Computed values

gaseous NiF, name: nickel monofluoride by CCSD(T)//ωB97X-D3(BJ) (remark: not checked against measurements; a ground state's spin is unsure; an electronic state is unsure; not a one-electron transition, so may not be a spectrum's first strong band) => E(neutral) − E(anion) at the anion's equilibrium geometry 1.50 eV
aqueous equilibrium [GaF4(H2O)2]⁻ + F⁻ ⇌ [GaF5]²⁻ + 2 H2O by DLPNO-CCSD(T)/CBS//B3LYP-D4 plus ωB97M-V/SMD solvation with no outer waters (remark: the same calculation in ωB97M-V/SMD missed its lab check; the method's mean absolute error on like measurements is 9.5 log units) => log K for binding at 25 °C 14.1
monoclinic HfO2, tellurium on the oxygen site, 4-fold Hf-coordinated O site, mean distance 2.20 Å, total magnetic moment 0 μB for q = +4 and 1 μB for q = +3 by r²SCAN + one-dimensional multiphonon theory with HSE06 coupling (remark: it has rearranged away from the named sites; one charge is never the lowest (negative U); an unsure charge correction; from an extrapolated curve; other routes probably dominate; such values missed their lab check badly, and real capture can be far faster) => direct multiphonon electron capture cross-section at 300 K, charge state +4 1.2e-16 cm²
4H-SiC, oxygen on the carbon site adjacent to an interstitial oxygen atom, 4H polytype, charge +1, spin 1/2, on the hexagonal site of C, about Cs symmetry, nucleus: Si with 3 C at 1.87 to 1.89 Å, with the most spin by DD-PBE0 on HSE06 geometries (remark: this charge is never the stable one; the isotropic part lacks core polarization) => ²⁹Si isotropic hf coupling (A_xx + A_yy + A_zz)/3 -441 MHz, silicon-29 dipolar hyperfine coupling constant (A∥ − A_iso)/2 -58.6 MHz
gas-phase reaction Si(CH3)3(N(CH3)2) + cyclo[CH2SiH2CH2SiH2] → Si(CH3)3(CH2SiH2CH2SiH2N(CH3)2), second reactant: a molecular model of a carbosilane ring of two Si; surface modeled: a low-k organosilicate by ωB97M-V//ωB97X-D3(BJ) (remark: not checked against measurements) => Δ‡H at 298 K (singlet PES, referenced to separated reactants) 129.7 kJ/mol
NaCl-type BiLu, relaxed using the r2SCAN functional by PBEsol (remark: without dispersion, so weakly bound layers or chains may lie too far apart) => ρ₀λ product (constant mean free path approximation) 52.0 ×10⁻¹⁶ Ω m²
rutile TiO2 with 2 Bi for Ti and 1 O vacancy in 8 formula units, lowest arrangement found, stress-free, space group Cm, the ideal rutile cell's axes a ≤ b, single domain at 0 K and fixed strain by PBEsol (remark: the same calculation in r2SCAN+rVV10 missed its lab check; the cell is polar, so this may be a frozen ferroelectric's response; undoped rutile TiO2 comes out much too soft) => c-axis large-signal dielectric constant κ for a ±1 MV/cm field swing 39.4, electric polarisation induced by a 1 MV/cm field in the less polarisable sense of the c axis 3.38 μC/cm², stored energy density at 1 MV/cm along c (stiffer field polarity) 1.68 J/cm³, field-induced polarization at 1 MV/cm along c (softer field polarity) 3.43 μC/cm², electrostatic energy density stored under a field of 1 MV/cm applied in the softer sense of the c axis 1.72 J/cm³
SiO2 on Si(111), Si atom (bonded to 1 H at 1.53 Å, 1 O at 1.72 Å and 3 Si at 2.33 to 2.50 Å; bonded to the added H; 0.4 Å into the Si from the interface) at interstitial H (charge -1; 0.5 Å into the amorphous SiO2 from the interface) in a stack by HSE06 (remark: one small model of the interface) => ground-state Si partial charge from intrinsic atomic orbitals 0.53 e
adlayer of PF3 on the Al termination of NiAl(100), simulation cell of 1.0 nm² in the surface plane by rev-vdW-DF2 (remark: not checked against measurements) => mean adsorption energy per adsorbate at 1.0 per nm² (negative values mean binding) -2.34 eV, mean adsorption energy per adsorbate at 2.0 per nm² (negative values mean binding) -2.27 eV, mean adsorption energy per adsorbate at 3.0 per nm² (negative values mean binding) -2.21 eV
HfSiO4 in I41/amd, no. 141, oxygen vacancy defect adjacent to an interstitial hydrogen atom, charge -2, spin 1/2, about C1 symmetry, nucleus: O with 1 Si at 1.72 Å and 2 Hf at 2.09 to 2.21 Å, 3.79 Å from the atom with the most spin by PBEsol on HSE06 geometries (remark: the sign means little, as η is near 1) => ¹⁷O quadrupolar coupling constant C_Q 2.50 MHz
In_Si in δ-Ni2Si(100) (Ni termination, depth 0.6 Å), lattice parameters b < a < c, In moves off the lattice site on relaxation by BEEF-vdW on rescaled rev-vdW-DF2 geometries (remark: the same calculation in rev-vdW-DF2 missed its lab check on pure metals; the clean slab may be magnetic; run without spin, though it may be magnetic) => energy change on replacing one silicon atom with indium drawn from gaseous InH3 less 3/2 H2, the removed atom going to solid silicon -1.12 eV
Ba–La pair (neutral atoms, isolated), lowest-energy electronic solution found, vs. two non-interacting atoms by scalar-relativistic MP2 (remark: not checked against measurements) => interaction energy ΔE_int at 1.5 Å 64.64 eV, interaction energy ΔE_int at 1.6 Å 45.31 eV, interaction energy ΔE_int at 1.8 Å 22.04 eV, interaction energy ΔE_int at 2 Å 10.25 eV, interaction energy ΔE_int at 2.2 Å 4.476 eV, interaction energy ΔE_int at 2.4 Å 1.603 eV
coherent epitaxial Os film on Pd(110), 1 ML film by r²SCAN+rVV10 (remark: the program warned about an electronic state; the slab's magnetism may be an artefact) => work function (WF) 4.94 eV, minimum interatomic distance between the first monolayer and substrate Pd 2.54 Å, atoms-in-molecules (AIM) charge per atom of the first layer 0.13 e, abs(m_s) per atom in the topmost layer, Hirshfeld partitioning 0.74 μ_B, first moment of the top layer's d-projected DOS relative to E_F -1.59 eV
Ti-doped t-HfO2 (P42/nmc, 9.38% Ti on cation sites), fully relaxed Hf29Ti3O64 supercell, one special quasi-random structure by r²SCAN+rVV10 (remark: the tetragonal cell is distorted, and is tetragonal only on average) => average effective coordination number of Ti 4.4, average bond distance of Ti to its bonded neighbors 1.885 Å, average effective coordination number of Hf 6.5, average bond distance of Hf to its bonded neighbors 2.126 Å, average effective coordination number of O 3.1, average bond distance of O to its bonded neighbors 2.098 Å
gas-phase reaction W(CO)3 → W(CO)2 + CO by a collision-limit estimate on ωB97M-V//PBE0-D3(BJ) (remark: not checked against measurements) => log₁₀ of the upper-bound high-pressure-limit rate coefficient in s⁻¹ at 200 °C -8.2, log₁₀ of the upper-bound high-pressure-limit rate coefficient in s⁻¹ at 300 °C -3.5, log₁₀ of the upper-bound high-pressure-limit rate coefficient in s⁻¹ at 400 °C -0.2
gaseous Zn2(C6H12NS2)4 (C6H12NS2 has SMILES CCN(C(=S)[S-])C(C)C), from the crystal with space group P21/c, 2 formula units per primitive cell by rev-vdW-DF2 => molecular dipole moment 0.31 D, lowest vibrational frequency in the harmonic approximation 9 cm-1, average zinc–sulfur bond length 2.481 Å
gaseous MoCl4Br, name: bromotetrachloromolybdenum by binary-encounter-Bethe (BEB) theory on Hartree-Fock orbitals with an ωB97M-V threshold (remark: not checked against measurements; its ionization threshold is unsure; Hartree-Fock's electronic state may differ from DFT's) => total electron-impact ionization cross section at 70 eV 19.2 Å², total electron-impact ionization cross section at 100 eV 18.5 Å², total electron-impact ionization cross section at 200 eV 14.5 Å², total electron-impact ionization cross section at 500 eV 8.39 Å², total electron-impact ionization cross section at 1000 eV 5.05 Å²
CH2NH adsorbed on Ir(111) by optB88-vdW//rev-vdW-DF2 (remark: the same calculation in rev-vdW-DF2 missed its lab check) => energy of adsorption (negative = exothermic) -1.81 eV, E_form (ref. CH4(g), NH3(g), H2(g)) 0.54 eV
one Sn atom on free-standing monolayer 1H-WS2 with O in place of one S of the upper face by HSE06+rVV10 on r²SCAN+rVV10 geometries (remark: the same calculation in r2SCAN+rVV10 missed its lab check) => E_b at the lowest-energy site, relative to the free atom (positive = bound) 1.03 eV, transition-state energy for penetration relative to the free atom 5.51 eV, energy of the most strongly bound site measured from the adatom state on the pristine sheet -0.04 eV, transition-state energy of through-layer migration, adatom on the pristine layer as reference 6.50 eV
pristine C54-TiSi2(001), reaction Ru(cymene)(chd) → Ru(chd)* + cymene* (Ru(cymene)(chd) = (1,3-cyclohexadiene)(p-cymene)ruthenium), lateral cell area: 1.57 nm² by RPBE//r²SCAN+rVV10 (remark: r2SCAN+rVV10 missed its lab check on barriers; a higher saddle may lie on the way; a lower path may exist; its electronic state is in doubt; other bonds change too; the adsorbed molecule has a nearly broken bond; the saddle covers only part of the step; the saddle may be that of another motion; the slab has a lower form) => E_a from the adsorbed state 0.63 eV
gaseous NH2OH, name: hydroxylamine by binary-encounter-Bethe (BEB) theory on Hartree-Fock orbitals with an ωB97M-V threshold (remark: not checked against measurements) => incident electron energy at maximum ionization cross section 90 eV
magnesium- and zirconium-codoped wurtzite AlN, with 8.33% and 8.33% of cation sites occupied, respectively, (0001) thin film under +1% biaxial strain, one quasirandom Al40Mg4Zr4N48 supercell, monodomain state by LDA (remark: not checked against measurements) => e33 piezoelectric coefficient 2.38 C/m2, e31 piezoelectric coefficient -0.69 C/m2, e15 piezoelectric coefficient -0.29 C/m2, substrate-clamped piezoelectric coefficient (e31,f) -1.79 C/m2
Al(hfac)I adsorbed on Al-terminated θ-CuAl2(001), hfac: hexafluoroacetylacetonate by optB88-vdW//rev-vdW-DF2 (remark: the same calculation in rev-vdW-DF2 missed its lab check) => formation energy (against Al(s), HI(g), H2O(g), CH4(g), HF(g) and H2(g)) 3.88 eV
amorphous indium gallium zinc oxide with an atomic ratio of In:Ga:Zn = 3:1:2, Zn atom (bonded to 4 O; 3.82 Å from the defect) at an O vacancy holding one H (charge -1; as H on metal; the missing O was bonded to 2 In, 1 Ga and 1 Zn; nearest metals Zn at 1.9 Å, Ga at 2.0 Å, In at 2.1 Å, In at 2.4 Å and Ga at 3.4 Å) by r2SCAN (remark: not checked against measurements; a learned potential made the glass; it may ionize in a larger cell; metals trap two of the electrons, and in HSE06 such forms are almost never as stable as charge +1; without the cell's charged background, about 0.2 eV higher per unit of positive charge; with the core hole its sign may differ) => initial-state Zn 1s core-level binding energy shift relative to the Zn average in the defect-free film -0.11 eV, initial-state Zn 1s core-level shift (CLS) from the same atom's binding energy in the pristine structure 0.33 eV